First-principles data

With transition-state theory with Eckart tunneling on CCSD(T)//ωB97X-D3(BJ), we obtain for the protolytic elimination of CH3OH from TaH2(CH3O)3 + H2 to form TaH3(CH3O)2 in the gas phase (remark: the same calculation in ωB97M-V missed its lab check on rates; its basis overbinds saddles with such heavy atoms, so the barrier is probably too low) a log10 of the high-pressure-limit rate constant (cm³ molecule⁻¹ s⁻¹) at 100 °C of -28.5, a log10 of the high-pressure-limit rate constant (cm³ molecule⁻¹ s⁻¹) at 200 °C of -25.1, a log10 of the high-pressure-limit rate constant (cm³ molecule⁻¹ s⁻¹) at 300 °C of -22.8 and a log10 of the high-pressure-limit rate constant (cm³ molecule⁻¹ s⁻¹) at 400 °C of -21.3.

Calculations on tetragonal (P42/nmc) Hf0.5Zr0.5O2 with Sr on 6.25% of the cation sites and Ta on 12.5% of the cation sites (stress-free, one quasi-random Hf13Zr13Ta4Sr2O64 cell) with HSE06 on r2SCAN+rVV10 geometries (remark: not checked against measurements; the tetragonal cell is distorted, and is tetragonal only on average) yield a computed Eg (counting any defect levels) of 5.10 eV.

Calculations on substitutional S on the C sublattice with added H, close to the interface of SiO2 on 4H-SiC(11-20) (4H-SiC side, 2.2 Å from interface no. 1) with r2SCAN (remark: one site in one model; shallow levels aren't counted) yield a lowest-formation-energy charge state with the Fermi level at the valence band edge of 4H-SiC of 1 e and a defect charge state with the Fermi level at the conduction band edge of 4H-SiC of -1 e.

With DD-RSH-CAM, we obtain for an iron interstitial (Fe(i)) in Al3InP4 in P-43m (alloy with ordered site occupancies) (remark: a lower state may be missing; this method missed its lab check) a maximum stable charge state, q_max of 2 e and a minimum stable charge q_min of 0.00 e.

With rev-vdW-DF2, we obtain for Al(CH3)2(ads) on Al3Ti(110) (Al-term., 8.6 CH3/nm² preadsorbed) (lateral cell area: 1.4 nm²) (remark: the layer rearranges into a lower form than its reference; an adsorbed state may be short-lived; the layer is metastable) a shortest Al_ads–Al_surf distance of 2.92 Å, a minimum bond length from adsorbed-species aluminum to surface titanium of 2.95 Å, a largest Al-C bond length inside the adsorbate of 2.01 Å and a largest C-H bond length inside the adsorbate of 1.10 Å.

Calculations on Zn_Al near the a-Al2O3/a-InGa3Zn2O8 interface (d = 2.0 Å from interface 2 into a-Al2O3, local coordination 4 × O) with HSE06 (remark: one site in one model; involves a charge at which the stack's own anions bond to each other; not converged with the cell's size; this method missed its lab check) yield an ε(+1/-1) − E_VBM, a-InGa3Zn2O8 of 1.60 eV, an E_CBM(a-InGa3Zn2O8) − ε(+1/-1) of 1.26 eV, an ε(+1/-1) − E_VBM, a-Al2O3 of 1.26 eV and an E_CBM(a-Al2O3) − ε(+1/-1) of 4.18 eV.

With RPBE//r2SCAN+rVV10, we obtain for the reaction O-H* + Sn(tBu)(NMe2)3 → O-Sn(tBu)(NMe2)2* + HNMe2 (first ligand exchange) on hydroxylated α-Al2O3 (0001) with a bridging OH density of 15.3 nm⁻² (lateral cell size 1.37 nm²) (remark: not checked against measurements; includes a rearrangement after desorption; other bonds change too) a ΔE for desorption of the volatile product of -1.63 eV.

Calculations on a Zn atom (bonded to 3 O; to 4 O without the defect; 3.44 Å from the defect) at an O vacancy holding two H (charge +2; as one H on metal and a hydroxyl; the missing O was bonded to 2 In and 1 Ga; nearest metals Ga at 1.7 Å, In at 2.3 Å, In at 2.9 Å, In at 3.3 Å and Zn at 3.4 Å) in non-crystalline In–Ga–Zn oxide with [In]:[Ga]:[Zn] = 3:1:1 with LAK on r2SCAN geometries (remark: such values missed their lab check; a learned potential made the glass; includes a lasting rearrangement of the glass) yield a nuclear quadrupole coupling constant C_Q of ⁶⁷Zn of 47.2 MHz.

Calculations on an yttrium–strontium defect pair (Y(La)–Sr(La)) in hexagonal La2O3 (charge 0, spin 1/2, about C1 symmetry, nucleus: La with 7 O at 2.36 to 2.73 Å, 2.66 Å from the atom with the most spin) with r2SCAN on HSE06 geometries (remark: a lower, rearranged state exists) yield a Voronoi spin population of the atom of -0.007 electrons.

With PBEsol, we obtain for the band of the Mo-Cl stretch of Cl bonded to Mo (one mode per cell) at the reacting site after the step MoO2Cl2 → MoO2Cl* + Cl* on Ni(111) with no preadsorbed species (A_cell = 0.8 nm²) (remark: the product may have lower forms) a bond length averaged over the stretching bonds of 2.257 Å.

With CCSD(T)//ωB97X-D3(BJ), we obtain for the gas-phase ligand exchange Ti(N(CH3)2)2Cl2 + AlCl3 → Ti(N(CH3)2)Cl3 + Al(N(CH3)2)Cl2 (remark: not checked against measurements) a H(products) − H(reactants) at 298 K of 8.5 kJ mol⁻¹.

With r2SCAN, we obtain for P on Te's site next to P on Te's site in zinc-blende CdTe in F-43m (charge +1, C2v symmetry, local vibrational mode: the 4th highest of 5, shared by the defect's P and P) a wave number within the harmonic approximation of 227 1/cm.